First-principles data

r2SCAN meta-GGA predicts that HfZrCSe in P-3m1, No. 164 has an average Bader volume of Hf of 12.7 Å³, an average Bader volume of Zr of 13.1 Å³, an average Bader volume of C of 15.1 Å³ and an average Bader volume of Se of 23.8 Å³.
r2SCAN meta-GGA predicts that CaBi₂TcO₆ in P2₁/c, No. 14 has a ⟨q_Bader⟩(Ca) of 1.59 e, a ⟨q_Bader⟩(Bi) of 1.90 e, a ⟨q_Bader⟩(Tc) of 2.09 e and a ⟨q_Bader⟩(O) of -1.25 e.
r2SCAN meta-GGA predicts that HgIr₂S₄ in Fd-3m, No. 227 has an average Bader volume of Hg of 25.3 Å³, an average Bader volume of Ir of 16.1 Å³ and an average Bader volume of S of 19.2 Å³.
r2SCAN meta-GGA predicts that VFeRhPt in Pmmm has an atomic volume of 13.7 Å3/atom.